DFT results

Formula; Symmetry; Functional; Lowest plasma frequency of any direction [eV]; Highest plasma frequency of any direction [eV]; Plasma frequency along a [eV]; Plasma frequency along b [eV]; Plasma frequency along c [eV]; Root-mean-square Fermi velocity [10⁵ m/s]
hexagonal SrNi2Ge; P63/mmc, no. 194; r2SCAN meta-GGA; 1.56; 6.31; 6.31; 6.31; 1.56; 6.05